Calculated properties

Formula & Space group & System & Method & Remark & Result \\
\hline
ZrSi2 & Cmcm & P on Si's site, the 4c Si site whose nearest neighbor is Si at 2.60 Å & r²SCAN & not checked against measurements & E$_f$ − E$_f$,min for P sites, Zr-rich limit bounded by zero native defect formation energy 0.03 eV; E$_f$ − E$_f$,min for P sites, Si-rich limit bounded by zero native defect formation energy 0.03 eV; formation energy relative to the most stable P site, at the midpoint of the chemical potential range 0.03 eV \\
180° DW on (11$\bar{2}$0) in wurtzite-type ZnSe & - & (11-20) armchair IDB, ε$_{xx}$ = ε$_{yy}$ = +3% with z ∥ c & r²SCAN & not checked against measurements & domain-wall energy 119.8 mJ/m²; domain-wall migration barrier per unit area 107.5 mJ/m²; polarization change across the domain wall 108.8 μC cm⁻² \\
NiAl & Pm-3m & free-standing 1.21 nm thick (110) film, 6 atomic layers, with 8.6 N atoms/nm² adsorbed in an ordered layer on the top face & PBEsol on rescaled r2SCAN geometries & this method missed its lab check on elements' work functions & average work function of the top and bottom surfaces 5.33 eV \\
elementary step N$_2$H$_4$* → NH$_2$NH* + H* on Ru(0001) precovered with 1.3 cyclopentadienyl groups per nm² & - & supercell area of 1.59 nm² & optB88-vdW//rev-vdW-DF2 & the same calculation in rev-vdW-DF2 missed its lab check on clean surfaces' barriers; the clean surface's cell may differ in width & transition-state destabilization relative to the clean surface, both energies referenced to the gas (positive = less stable) 0.32 eV \\
amorphous In-Zn-O with In:Zn = 1:5 & - & In atom (with a share of the trapped electrons; neighbours O at 2.08, 2.13 and 2.18 Å; nearest metal In at 2.98 Å; 1.76 Å from the defect) at an O vacancy (charge 0; the missing O was bonded to 3 In; nearest metals In at 1.8 Å, In at 1.9 Å, In at 2.3 Å, Zn at 3.1 Å and Zn at 3.2 Å) & r²SCAN & a learned potential made the glass & defect-induced increase in the s-electron population of the atom's sphere 0.10 \\
one Ru atom on suspended graphene with a H-saturated double vacancy, each of its 4 edge atoms bearing one H & - & - & RPBE on r2SCAN+rVV10 geometries & the same calculation in r2SCAN+rVV10 missed its lab check; a lower state that displaces an atom of the sheet isn't counted & binding energy at the most stable site, relative to the free atom (positive = bound) 2.76 eV; energy change from an adatom on the pristine sheet to the most stable site -1.84 eV \\
F⁻ attack on a Ge(SiH$_3$)(OH)$_2$-SiH$_3$ cluster representing SiGe with Ge–Si bond rupture in aqueous medium & - & microsolvated by 2 extra waters, 1 mol/L etchant, associative route & PBE0-D3(BJ)/SMD//B3LYP-D4 & this method missed its lab check & free energy of the product complex with respect to the isolated reactants at 25 °C 5.4 kJ mol⁻¹ \\
the reaction CH2C(O)CHC(C)O* → CHC(O)CHC(C)O* + H* on Rh(211) & - & - & rev-vdW-DF2 & this method missed its lab check & forward activation barrier from the adsorbed reactant 0.86 eV \\
an isolated pair of neutral Ru and W atoms & - & lowest electronic state found, head-on collision, by centre-of-mass energy & scalar-relativistic Hartree-Fock & not checked against measurements & closest-approach distance at 300 eV 0.944 Å; closest-approach distance at 1000 eV 0.718 Å; closest-approach distance at 3000 eV 0.528 Å \\
bare TiN(100) & - & reaction [C6H5N]H* + MoF6 → [C6H5N]MoF5* + HF at a full inhibitor layer of aniline (bound by aniline → C6H6N* + ½ H2; 4.5 per nm²), 1.78 nm² cell, gas at 10 Pa & transition-state theory on rev-vdW-DF2//r2SCAN+rVV10 & not checked against measurements; from a constrained structure, not a true saddle; the adsorbed precursor is ionized, so this holds only at about one per cell; the top may be a constrained point on the way into the layer; with estimated vibrations & decadic logarithm of the rate coefficient in s⁻¹ for reaction out of the adsorbed state at 400 °C -2.5 \\
Zn$_4$Pd$_{13}$La$_6$ & Im$\bar{3}$m, No. 229 & r2SCAN lattice parameters and atomic positions & PBEsol + Boltzmann transport with a constant relaxation time & the same calculation in r2SCAN missed its lab check on Hall coefficients for a constant mean free path & ordinary low-field Hall coefficient R$_H$ at 295 K (negative for electrons) 7.26 ×10⁻¹⁰ m³/C \\
amorphous In-Ga-O with In:Ga = 1:5 & - & Ga atom (bonded to 6 O; 2.89 Å from the defect) at interstitial H (charge +1; as a hydroxyl; nearest metals Ga at 2.3 Å, Ga at 2.6 Å, Ga at 2.6 Å, Ga at 2.7 Å and Ga at 2.9 Å) & r²SCAN & not checked against measurements; a learned potential made the glass; without the cell's charged background, about 0.2 eV higher per unit of positive charge; with the core hole its sign may differ & initial-state Ga 1s core-level binding energy shift relative to the Ga average in the defect-free film -0.08 eV; Ga 1s binding energy shift without final-state effects, relative to the same atom in the absence of the defect 0.14 eV \\
polar orthorhombic (Pca21) ZrO2 with Er on 6.25% of the cation sites and compensating vacancies on 1.56% of the O sites & - & (001) film at -2% biaxial strain, one quasi-random Zr30Er2O63 cell, single domain, axis 1 the long one and 3 along the polarization as counted from fluorite & GGA-PBEsol & not checked against measurements & C$_{44}$ 78 GPa; C$_{55}$ 81 GPa; C$_{66}$ 122 GPa \\
an isolated pair of neutral Ir and Hg atoms & - & lowest electronic state found, classical scattering by the repulsive part of the potential, Ir striking Hg at rest, by laboratory energy & scalar-relativistic r2SCAN & not checked against measurements & cross-section for nuclear stopping at an energy of 196 eV 574 eV Å²; cross-section for nuclear stopping at an energy of 587 eV 1140 eV Å²; cross-section for nuclear stopping at an energy of 1958 eV 2260 eV Å²; cross-section for nuclear stopping at an energy of 5875 eV 3960 eV Å² \\
a-Al$_2$O$_3$/a-In$_3$GaZn$_2$O$_8$ stack & - & In atom (bonded to 6 O at 2.11 to 2.31 Å; 1.1 Å into the amorphous In3GaZn2O8 from the interface) in a stack & r2SCAN ΔSCF on HSE06 geometries & atoms' shifts narrowly missed their lab check; one small model of the interface & indium 3d binding energy minus its average over the interior of the amorphous In$_3$GaZn$_2$O$_8$ layer 0.27 eV \\
gas-phase ion-pair formation e⁻ + SnMeCl → SnCl⁺ + CH3⁻ + e⁻ & - & - & r2SCAN-D4//ωB97X-D3(BJ) & not checked against measurements & 0 K thermochemical threshold energy 9.55 eV \\
amorphous SiO$_2$ with 4.1×10¹⁴ OH/cm² & - & reaction O-[C5H13O2Si]* + MoCl5 → O-MoCl4* + [C5H13O2Si]Cl at a full inhibitor layer of trimethoxy(propyl)silane (bound by Si(nPr)(OMe)3 + H* → SiC5H13O2* + CH4O; 2.8 per nm²), less one molecule per cell,, surface cell area 1.45 nm² & optB88-vdW//r2SCAN+rVV10 & not checked against measurements; one patch of a glass that a learned potential made; the slab has a lower form & transition-state level, with the zero of energy at the separated reactants 1.05 eV; activation energy E$_a$ referenced to the adsorbed state 2.39 eV; reaction energy from the separated reactants to the adsorbed products -0.50 eV; overall energy change of reaction from isolated reactants to isolated products 0.35 eV \\
RuSi & Pm-3m & F on Ru's site & r²SCAN & not checked against measurements & E$_f$ − E$_f$,min for F sites, Ru-rich limit bounded by zero native defect formation energy 0.64 eV; E$_f$ − E$_f$,min for F sites, Si-rich limit bounded by zero native defect formation energy 0.00 eV; formation energy relative to the most stable F site, at the midpoint of the chemical potential range 0.00 eV \\
gas-phase dissociative ionization e⁻ + InMe(NiPr2) → InMe + NiPr2⁺ (rearranged) + 2 e⁻ & - & - & B2GP-PLYP-D3(BJ)//ωB97X-D3(BJ) & not checked against measurements & 0 K thermochemical threshold energy 6.13 eV \\
*CH$_3$CNCH$_3$ → *CH$_3$CNCH$_2$ + *H on the Ni/Si-terminated NiSi(111) facet & - & - & optB88-vdW//rev-vdW-DF2 & the same calculation in rev-vdW-DF2 missed its lab check; the surface itself rearranges & forward activation barrier from the adsorbed reactant 1.42 eV \\
gaseous Si(CH2Ph)Cl3 & - & name: (benzyl)trichlorosilane & ωB97M-V without VV10//ωB97X-D3(BJ) & not checked against measurements & average static electronic dipole polarizability 21.5 Å³ \\
free-standing 2H-WS$_2$ monolayer with Al at the S site & - & - & HSE & - & favoured charge state q for E$_F$ in the middle of the gap 0.00 e; maximum stable charge state 1 e; most negative stable charge state -1 e \\
vitreous Si$_2$N$_2$O & - & one H2 molecule, single-cell bottleneck in a ring containing 7 silicon, 5 nitrogen and 2 oxygen atoms, center-to-nearest-atom distance 1.96 Å in the pristine glass, closest approach 1.99 Å between H and O & transition-state theory on r2SCAN+rVV10 & not checked against measurements; a learned potential made the glass; uncertain by an order of magnitude or more; a real film may be far more permeable & log₁₀ gas permeability in mol·m/(m²·s·Pa), that cell, dilute limit, 25 °C -35.4; log₁₀ gas permeability in mol·m/(m²·s·Pa), that cell, dilute limit, 200 °C -27.3; log₁₀ gas permeability in mol·m/(m²·s·Pa), that cell, dilute limit, 400 °C -23.2; log₁₀ gas permeability in mol·m/(m²·s·Pa), that cell, dilute limit, 900 °C -18.9 \\
formation of [Fe(NH$_3$)$_4$(H$_2$O)$_2$]²⁺ from [Fe(NH$_3$)$_3$(H$_2$O)$_3$]²⁺ and NH$_3$ in aqueous solution with release of H$_2$O & - & - & ωB97M-V/SMD//B3LYP-D4 with no outer waters & this method missed its lab check; the method's mean absolute error on like measurements is 8.1 log units; a species may have a lower form & log10 of the stability constant at 25 °C 2.9; standard Gibbs free energy change for the reaction at 25 °C -16.8 kJ mol⁻¹ \\
an O vacancy with added F near the interface of amorphous Al2O3 on amorphous InGaZn4O7 & - & 2.2 Å into the amorphous InGaZn4O7 from interface 1 & HISS & one site in one model; a lower structure may be missing; not checked against measurements & energy change on passivation, atoms exchanged with F$_2$ molecules, Fermi level at midgap of amorphous InGaZn$_4$O$_7$ (negative if exothermic) -4.54 eV; passivation reaction energy at the midgap Fermi level of amorphous InGaZn$_4$O$_7$, HF consumed and 1/2 H$_2$ formed (negative if exothermic) -1.50 eV \\
amorphous In-Ga-Zn oxide (In:Ga:Zn = 3:1:2) & - & Ga atom (bonded to 5 O; 3.32 Å from the defect) at interstitial H (charge -1; as H on metal; nearest metals Zn at 1.8 Å, In at 1.9 Å, Zn at 2.5 Å, In at 2.7 Å and Ga at 3.3 Å) & r²SCAN & such values missed their lab check; a learned potential made the glass; usually not the lowest form at this charge; includes a lasting rearrangement of the glass & ⁷¹Ga quadrupolar coupling constant C_Q -25.7 MHz; η (EFG) 0.38 \\
single Ru adatom on bare CoSi2(111), ending in a Si-Co-Si trilayer & - & unreacted adsorbed state & RPBE & the same calculation in r2SCAN+rVV10 missed its lab check & energy released on adsorbing a free atom from vacuum (positive if exothermic) 6.16 eV \\
GaN (gallium nitride) & - & Ir at an interstitial site, net spin moment: 1 μB for charge +2, 0 μB for charge +1 & HSE & one charge is never the lowest (negative U); such energies were too low in their lab check & vertical photoluminescence energy for electron capture at charge +2 1.64 eV; vertical optical ionization energy, electron to the conduction band, initial charge state +1 2.84 eV; E$_{em}$^vert (h⁺ capture, initial q = +1) 0.38 eV; optical ionization energy (vertical) for hole detrapping from charge +2 1.58 eV \\
reaction Ti(CH3)2Cp2(g) + 17/2 [AlH(CH3)2]2(g) → Al3Ti(s) + 2 AlCp(g) + 12 Al(CH3)3(g) + 17/2 H2(g) & - & - & RPBE//rev-vdW-DF2 & this method missed its lab check, putting depositions too far uphill & reaction energy (electronic) 5.51 eV; free energy change of the reaction at 200 °C, 1 bar of each gas -4.27 eV; free energy change of the reaction at 300 °C, 1 bar of each gas -6.13 eV; free energy change of the reaction at 400 °C, 1 bar of each gas -7.99 eV \\
pseudomorphic Ge on Si(001) & - & Si atom (bonded to 2 Si at 2.35 Å and 2 Ge at 2.38 Å; 0.7 Å into the Si from the interface) in a stack & r2SCAN ΔSCF on HSE06 geometries & atoms' shifts narrowly missed their lab check; one small model of the interface; the frozen core made Si's shifts 12% too large in test molecules & ΔBE(Si 2p) vs. the mean in the Si interior 0.02 eV \\
otherwise bare Ge(001)-(2×1) strained −3.0% in plane & - & reaction H* + H* → H2(g) (recombinative desorption) at neighbouring atoms of two dimers in one row (Ge-H and Ge-H), 2.41 nm² supercell & r2SCAN+rVV10 & not checked against measurements; a state with two lone dangling bonds may have a lower, spin-polarized form; includes a rearrangement after desorption & energy of desorption of the gaseous product -0.21 eV \\
[AuCl(H$_2$O)$_3$]²⁺ complex in water & - & singlet square-planar complex & B3LYP-D4/C-PCM with no outer waters & - & maximum harmonic frequency ω$_{max}$ 3712 cm^-1 \\